Relaxed structures from a DFT study of Mo on W's site next to interstitial H in WS2 (P63/mmc); 2H polytype, at the measured lattice

They can include metastable forms, forms that only their symmetry keeps from distorting, and reference structures, such as a clean host or a free molecule. Many lattices were held, and may come from another functional. Learned potentials proposed many of the starting structures, and made any amorphous part.

A supercell with the defect (1 H, 1 Mo, 80 S and 39 W atoms, charge -1), relaxed in r2SCAN:
121
Lattice="6.306 -10.9223 0 3.153 0 12.323 -11.0355 -8.1917 0" pbc="T T T"
S -3.152 -18.206 1.519
S -4.73 -15.474 1.513
S -1.575 -15.475 1.514
S -6.307 -12.743 1.515
S -3.153 -12.743 1.513
S 0.003 -12.744 1.514
S 3.16 -12.747 1.517
S -7.884 -10.013 1.516
S -4.729 -10.013 1.514
S -1.575 -10.012 1.514
S 1.579 -10.014 1.515
S 4.731 -10.013 1.518
S -6.305 -7.283 1.516
S -3.149 -7.282 1.519
S 0.001 -7.28 1.517
S 3.153 -7.282 1.514
S -4.726 -4.553 1.518
S -1.576 -4.558 1.529
S 1.578 -4.551 1.52
S 0.006 -1.817 1.529
W -4.727 -17.293 3.084
W -1.574 -17.294 3.083
W -6.305 -14.563 3.083
W -3.152 -14.564 3.079
W 0.002 -14.564 3.081
W -7.881 -11.832 3.085
W -4.729 -11.834 3.081
W -1.575 -11.834 3.079
W 1.58 -11.834 3.083
W 4.73 -11.833 3.087
W -9.454 -9.101 3.093
W -6.305 -9.104 3.082
W -3.152 -9.104 3.082
W 0.002 -9.103 3.082
W 3.154 -9.102 3.082
W -4.727 -6.374 3.084
W -1.574 -6.377 3.093
W 1.578 -6.371 3.084
W -3.151 -3.641 3.088
W 0.002 -3.641 3.09
S -4.727 -15.472 4.648
S -1.575 -15.473 4.648
S -3.151 -12.744 4.646
S 0.001 -12.744 4.648
S -4.728 -10.014 4.648
S -1.575 -10.015 4.648
S 1.579 -10.013 4.649
S -3.15 -18.2 4.654
S -6.305 -12.743 4.652
S 3.153 -12.743 4.655
S -7.877 -10.014 4.654
S 4.731 -10.009 4.651
S -6.304 -7.284 4.65
S -3.153 -7.287 4.654
S 0.006 -7.286 4.655
S 3.154 -7.282 4.65
S -4.731 -4.553 4.651
S -1.576 -4.552 4.658
S 1.58 -4.552 4.654
S 0.002 -1.819 4.657
S -4.702 -11.819 7.627
S 4.73 -6.396 7.626
S -1.576 -17.297 7.668
S -3.15 -14.563 7.659
S 0 -14.561 7.669
S 3.147 -14.562 7.671
S -1.566 -11.824 7.663
S 1.576 -11.829 7.672
S 4.725 -11.834 7.671
S -6.317 -9.11 7.684
S -3.153 -9.096 7.672
S 0.004 -9.091 7.676
S 3.147 -9.099 7.669
S 6.303 -9.109 7.657
S -4.734 -6.377 7.677
S -1.574 -6.369 7.674
S 1.577 -6.355 7.684
S 0.005 -3.641 7.685
S 3.13 -3.626 7.681
S 1.58 -0.918 7.683
Mo 4.747 -4.559 9.136
W -1.579 -15.473 9.23
W 1.572 -15.472 9.238
W -3.153 -12.733 9.216
W -0.002 -12.739 9.237
W 3.148 -12.741 9.239
W -4.73 -10.028 9.229
W -1.574 -10.008 9.236
W 1.576 -10.01 9.239
W 4.726 -10.009 9.232
W 7.875 -10.004 9.23
W -6.313 -7.284 9.242
W -3.151 -7.279 9.24
W 0 -7.273 9.244
W 3.167 -7.27 9.227
W 6.297 -7.282 9.214
W -1.587 -4.55 9.237
W -0.01 -1.815 9.245
W 1.581 -4.524 9.277
W 3.134 -1.837 9.276
S -1.585 -17.289 10.802
S -3.164 -14.556 10.781
S -0.007 -14.561 10.802
S 3.144 -14.561 10.806
S -4.761 -11.849 10.772
S -1.586 -11.83 10.799
S 1.573 -11.83 10.806
S 4.719 -11.823 10.806
S 7.862 -11.811 10.812
S -6.295 -9.103 10.808
S -3.158 -9.108 10.798
S 0.001 -9.099 10.806
S 3.157 -9.089 10.797
S 6.297 -9.087 10.798
S -4.733 -6.372 10.804
S -1.578 -6.367 10.811
S 1.586 -6.377 10.808
S 4.728 -6.332 10.772
S -0.025 -3.631 10.815
S 3.009 -3.556 10.981
H 2.013 -2.979 11.86
